Calculated properties

formula & case & theory & remark & result \\
\hline
amorphous In-Zn oxide (In:Zn = 5:1) & O atom (bonded to 3 In and 1 Zn; 3.10 Å from the defect) at interstitial H (charge -1; as a hydroxyl; nearest metals Zn at 2.6 Å, In at 2.6 Å, In at 2.7 Å, In at 2.8 Å and In at 2.8 Å) & HSE06 on r2SCAN geometries & such values missed their lab check; a learned potential made the glass; it may ionize in a larger cell; metals trap two of the electrons, and in HSE06 such forms are almost never as stable as charge +1; includes a lasting rearrangement of the glass & oxygen-17 quadrupolar coupling C_Q 3.03 MHz \\
amorphous oxide of Ga and Zn in the atomic ratio 1:1 & O atom (bonded to 3 Ga; 3.18 Å from the defect) at an O vacancy (charge 0; the missing O was bonded to 2 Ga and 1 Zn; nearest metals Ga at 1.5 Å, Ga at 1.7 Å, Zn at 2.5 Å, Ga at 3.5 Å and Ga at 3.8 Å) & r2SCAN & such values missed their lab check; a learned potential made the glass; the sign means little, as η is near 1 & oxygen-17 quadrupolar coupling C_Q 3.46 MHz; electric field gradient asymmetry parameter 0.97 \\
amorphous oxide of In and Zn in the atomic ratio 2:1 & O atom (bonded to 3 In and 1 Zn at 1.98 to 2.35 Å), defect-free, quenched sample 5 & HSE06 on r2SCAN geometries & such values missed their lab check; a learned potential made the glass & oxygen-17 quadrupolar coupling C_Q 2.25 MHz \\
amorphous In-Ga oxide (In:Ga = 1:1) & O atom (bonded to 1 In and 2 Ga; 3.50 Å from the defect) at interstitial H (charge +1; as a hydroxyl; nearest metals Ga at 2.4 Å, Ga at 2.7 Å, In at 2.8 Å, In at 2.8 Å and In at 2.8 Å) & r2SCAN & such values missed their lab check; a learned potential made the glass & oxygen-17 quadrupolar coupling C_Q 5.19 MHz; electric field gradient asymmetry parameter 0.14 \\
amorphous In-Ga-Zn-O (In:Ga:Zn = 3:1:2) & O atom (bonded to 2 In and 1 Ga; 2.93 Å from the defect) at an O vacancy (charge +2; the missing O was bonded to 2 In and 1 Zn; nearest metals Zn at 2.2 Å, In at 2.6 Å, In at 2.6 Å, Zn at 2.9 Å and In at 3.1 Å) & HSE06 on r2SCAN geometries & such values missed their lab check; a learned potential made the glass & oxygen-17 quadrupolar coupling C_Q 5.19 MHz \\
amorphous In-Ga-Zn-O (In:Ga:Zn = 3:2:1) & O atom (bonded to 1 In and 1 Ga; to 2 In and 1 Ga without the defect; 2.73 Å from the defect) at an O vacancy holding one H (charge +1; as H on metal; the missing O was bonded to 2 In and 2 Ga; nearest metals Ga at 1.8 Å, Ga at 2.1 Å, In at 2.5 Å, In at 2.6 Å and In at 3.6 Å) & r2SCAN & such values missed their lab check; a learned potential made the glass & oxygen-17 quadrupolar coupling C_Q 6.13 MHz; electric field gradient asymmetry parameter 0.70 \\
amorphous In-Ga-Zn-O (In:Ga:Zn = 1:4:1) & O atom (bonded to 1 In, 1 Ga and 1 Zn; 2.82 Å from the defect) at an O vacancy (charge +2; the missing O was bonded to 1 In and 2 Ga; nearest metals Ga at 2.6 Å, In at 2.6 Å, Ga at 2.8 Å, Ga at 3.0 Å and Ga at 3.2 Å) & LAK on r2SCAN geometries & such values missed their lab check; a learned potential made the glass & oxygen-17 quadrupolar coupling C_Q 5.98 MHz \\
amorphous Ga-Zn oxide (Ga:Zn = 5:1) & O atom (bonded to 2 Ga and 1 Zn; 3.07 Å from the defect) at an O vacancy (charge 0; the missing O was bonded to 2 Ga and 1 Zn; nearest metals Ga at 1.6 Å, Ga at 1.7 Å, Zn at 2.6 Å, Ga at 3.0 Å and Ga at 3.3 Å) & r2SCAN & such values missed their lab check; a learned potential made the glass & oxygen-17 quadrupolar coupling C_Q 6.34 MHz; electric field gradient asymmetry parameter 0.39 \\
amorphous oxide of In and Ga in the atomic ratio 1:5 & O atom (bonded to 3 Ga at 1.84 to 1.89 Å) (the 2nd highest in coupling of 3 such), defect-free, quenched sample 6 & HSE06 on r2SCAN geometries & such values missed their lab check; a learned potential made the glass & oxygen-17 quadrupolar coupling C_Q 5.50 MHz \\
amorphous oxide of In and Zn in the atomic ratio 1:2 & O atom (bonded to 1 In and 4 Zn; 2.72 Å from the defect) at an O vacancy (charge 0; the missing O was bonded to 3 Zn; nearest metals Zn at 1.5 Å, Zn at 1.7 Å, Zn at 1.7 Å, Zn at 2.9 Å and Zn at 3.2 Å) & r2SCAN & such values missed their lab check; a learned potential made the glass & oxygen-17 quadrupolar coupling C_Q -1.04 MHz; electric field gradient asymmetry parameter 0.77 \\
amorphous oxide of In and Ga in the atomic ratio 3:1 & O atom (bonded to 4 In at 2.11 to 2.22 Å), defect-free, quenched sample 7 & r2SCAN & such values missed their lab check; a learned potential made the glass & oxygen-17 quadrupolar coupling C_Q 0.99 MHz; electric field gradient asymmetry parameter 0.75 \\
amorphous oxide of Ga and Zn in the atomic ratio 2:1 & O atom (bonded to 3 Ga at 1.87 to 1.91 Å), defect-free, quenched sample 6 & r2SCAN & such values missed their lab check; a learned potential made the glass & oxygen-17 quadrupolar coupling C_Q 4.95 MHz; electric field gradient asymmetry parameter 0.47 \\